First-principles data

aqueous cleavage of the Al-O bond of Al(OH)2(H2O)-OAl(OH)2(H2O) (a cluster model of Al2O3) by oxalic acid, pathway with the entering group first bound to the metal, at 1 M etchant with 3 more explicit waters by ωB97M-V/C-PCM//B3LYP-D4 (remark: this method missed its lab check; no saddle was found, so a constrained structure stands in for it; includes the metal's uptake of water; the metal may hold too few waters; forms with a further bridge, which can be much lower, were left out) → Gibbs energy of the second transition state relative to the separated reactants (Al-O forms, 25 °C) -10.8 kJ/mol
shorted metal-ferroelectric-metal structure of Pca2_1 Hf0.5Zr0.5O2(001) with Ti-terminated TiN(111) as top and bottom electrodes, 8 cation planes thick, ordered alloy, rock-salt TiN strained to fit the film, abrupt single-domain model, polarization counted from cubic fluorite, with 1/2 O removed for each outermost cation at its top interface, polarized toward the top interface, at the interface that the polarization points away from by r2SCAN+rVV10 (remark: not checked against measurements; the film became distorted at an interface) → distance from the film's outermost cations to the electrode's first plane 2.77 Å, buckling of the electrode's first plane 0.18 Å, Bader charge of the nearer half of the electrode 6.08 e/nm², mean Bader charge of the film's outermost O -1.40 e, greatest height of the film's O beyond its outermost cations 1.67 Å
the reaction Rh(CH2CHCH2)* → Rh* + CH2CHCH2* on Si-terminated MnP-type RhSi(011) (axes b < a < c) by RPBE//rev-vdW-DF2 (remark: no saddle was found on the path) → energy of the proposed path's top above the adsorbed reactant 1.18 eV
amorphous InGaZnO4 of low density (4.75 g/cm³), O atom (bonded to 1 In and 2 Ga; 2.76 Å from the defect) at an O vacancy holding one H (charge -1; as H on metal; the missing O was bonded to 2 In and 1 Ga; nearest metals Ga at 1.6 Å, In at 2.3 Å, Ga at 3.3 Å, In at 3.6 Å and In at 3.7 Å) by DFT-r2SCAN (remark: not checked against measurements; a learned potential made the glass; metals trap two of the electrons, and in HSE06 such forms are almost never as stable as charge +1; without the cell's charged background, about 0.2 eV higher per unit of positive charge; with the core hole its sign may differ) → initial-state O 1s binding-energy shift (relative to its element's mean in the defect-free film) 0.20 eV, initial-state O 1s binding-energy shift (relative to the same atom without the defect) 0.01 eV